At the PBE0-D3(BJ)//ωB97X-D3(BJ) level, the gas-phase dissociative ionization e⁻ + RuCp(CO) → RuCp + CO⁺ + 2 e⁻ (remark: not checked against measurements) shows a 0 K thermochemical limit for the reaction of 16.49 eV.

At the RPBE//rev-vdW-DF2 level, the reaction MoCl* → Mo* + Cl* on Mo(321) precovered with 7.2 Cl per nm² (1.11 nm² of surface per periodic cell) (remark: the layer rearranges into a higher form than its reference, and a lower one may exist; an adsorbed state may be short-lived; the barrier may be far too high, as the path may not begin at the reactant's lowest pose; the saddle has no imaginary mode on a rigid slab) shows an Ea from the adsorbed reactant of 1.20 eV.

At the transition-state theory on CCSD(T)//PBE0-D3(BJ) level, the gas-phase reaction Sc(OiPr)3 → ScH(OiPr)2 + Me2CO (remark: not checked against measurements; the saddle lies below the separated products; a lower saddle may have been missed) shows a log10 k∞ (s⁻¹) at 200 °C of -7.2, a log10 k∞ (s⁻¹) at 300 °C of -2.5 and a log10 k∞ (s⁻¹) at 400 °C of 0.7.

According to CCSD(T)//ωB97X-D3(BJ), cleavage of the Mo(C2H4)(CO)–CO bond in gas-phase Mo(C2H4)(CO)2 (remark: not checked against measurements; some of this molecule's thresholds have a large triples correction; a ground state's spin is unsure) has a 0 K bond dissociation energy of 2.18 eV.

According to HSE06 ΔSCF on r2SCAN geometries, a nearest-neighbor O_i–Si_N pair in beta-silicon nitride (charge -3, on the N site with 3 Si at 1.73 to 1.74 Å, atom: O with 3 Si at 1.77 to 1.85 Å and 1 N at 2.23 Å, part of the defect) (remark: such values missed their lab check) has an O 1s BE shift referenced to the oxygen-on-nitrogen defect with charge +1 of -5.31 eV.

According to CCSD(T)//ωB97X-D3(BJ), the gas-phase dissociation ScH(NHMe)2 → ScH(NHMe) + NHMe (remark: not checked against measurements) has a 0 K bond dissociation energy of 4.25 eV.

According to r²SCAN, a free-standing 0.76 nm thick (110) film of Cu (Fm-3m) (6 atomic layers, with 5.5 O atoms/nm² adsorbed in an ordered layer on the top face) has a separation of atomic planes 1 and 2 from the top after relaxation of 1.226 Å, a separation of atomic planes 2 and 3 from the top after relaxation of 1.286 Å and a separation of atomic planes 3 and 4 from the top after relaxation of 1.248 Å.

According to optB88-vdW//r2SCAN+rVV10, an inhibitor layer of 1-hexyne (bound by BuCCH → C6H9* + ½ H2) on clean TiN(100) surface (cell footprint 1.78 nm²) (remark: r2SCAN+rVV10 missed its lab check on layers' densities and losses; its electronic state is in doubt; the full layer is unfavourable at 200 °C and 100 Pa) has a saturation coverage θ_sat (filled until no sites remain or further molecules gain over 0.5 eV less than the first) of 5.6 molecules per nm².

At the r²SCAN level, strontium-doped HfO2 in the polar Pca2_1 phase, Sr on 3.12% of cation sites with compensating V_O on 1.56% of O sites (fully relaxed, one Hf31SrO63 SQS, uniform switching through the tetragonal P4_2/nmc structure) (remark: the same calculation in r2SCAN+rVV10 missed its lab check; real films switch at far lower fields) shows a forward intrinsic coercive field (maximum-slope estimate from the switching path) of 15.6 MV/cm and an intrinsic switching field from the maximum slope of the energy path, backward of 11.4 MV/cm.

At the transition-state theory with Eckart tunneling on ωB97M-V//ωB97X-D3(BJ) level, the gas-phase reaction HfI4 + cyclo[CH2SiH2CH2SiH2] → Hf(CH2SiH2CH2SiH2I)I3 (second reactant: a molecular model of a carbosilane ring of two Si; surface modeled: a low-k organosilicate) (remark: not checked against measurements; another of the model's groups binds in the highest saddle, which may lie too low) shows a log10 of the fraction of collisions leading to reaction at 100 °C (high-pressure limit) of -18.8, a log10 of the fraction of collisions leading to reaction at 200 °C (high-pressure limit) of -16.0, a log10 of the fraction of collisions leading to reaction at 300 °C (high-pressure limit) of -14.2 and a log10 of the fraction of collisions leading to reaction at 400 °C (high-pressure limit) of -12.9.

At the B3LYP-D4/C-PCM with no outer waters level, [Sb(OH)4(H2O)2]⁺ dissolved in water (distorted octahedral structure, 2S + 1 = 1) shows a highest harmonic vibrational frequency of 3764 cm⁻¹.

According to r2SCAN+rVV10//rev-vdW-DF2, the reaction Rh(hfac)* + H* → Rh* + Hhfac* on Rh(211) (Hhfac: hexafluoroacetylacetone (enol), hfac: hexafluoroacetylacetonate) (remark: this method puts whole depositions too far uphill; the slab's lower magnetic state isn't used) has a reaction energy relative to isolated adsorbed species, without coadsorbate interactions of 0.19 eV.

According to r²SCAN, an O atom (bonded to 2 In and 1 Ga; to 3 In and 1 Ga without the defect; 3.04 Å from the defect) at an O vacancy (charge 0; the missing O was bonded to 2 In, 1 Ga and 1 Zn; nearest metals Ga at 2.0 Å, Zn at 2.5 Å, In at 2.6 Å, In at 2.9 Å and Zn at 3.3 Å) in a-InGaZnO4 at a low density of 4.75 g/cm³ (remark: such values missed their lab check; a learned potential made the glass) has a C_Q(¹⁷O) of 5.40 MHz and an electric field gradient asymmetry parameter of 0.30.

According to ωB97M-V/SMD//B3LYP-D4, F⁻-mediated splitting of Ge(SiH3)(OH)2-SiH3 (SiGe model cluster) at its Ge–Si bond under aqueous conditions (no further explicit waters, etchant at 1 mol/L, associative path) (remark: this method missed its lab check; with so few waters the separated reactants lie too high, so the etchant seems too reactive) has a ΔE_elec of the product complex vs. separated reactants of -48.5 kJ/mol.

At the PBEsol level, randomly distributed Al vacancies in cubic Al2Y (Fd-3m, no. 227) (9% of Al sites, equivalent to 5.9 per 100 total lattice sites) shows a ρ of 3.89 g/cm³ and a volume change relative to the perfect crystal with the same number of lattice sites (uncertainty at least 0.5 percentage points) of -1.1 %.

According to collision-limit rate theory on PBE0-D3(BJ)//ωB97X-D3(BJ), ScBr3 + Al(CH3)3 → Sc(CH3)Br2 + Al(CH3)2Br (gas-phase ligand exchange) (remark: not checked against measurements; no saddle was found, and the real rate may be far lower; the pair may be trapped as a complex) has a log10 of an upper limit on the rate constant (cm³ molecule⁻¹ s⁻¹) at 100 °C in the high-pressure limit of -14.4, a log10 of an upper limit on the rate constant (cm³ molecule⁻¹ s⁻¹) at 200 °C in the high-pressure limit of -13.0, a log10 of an upper limit on the rate constant (cm³ molecule⁻¹ s⁻¹) at 300 °C in the high-pressure limit of -12.1 and a log10 of an upper limit on the rate constant (cm³ molecule⁻¹ s⁻¹) at 400 °C in the high-pressure limit of -11.4.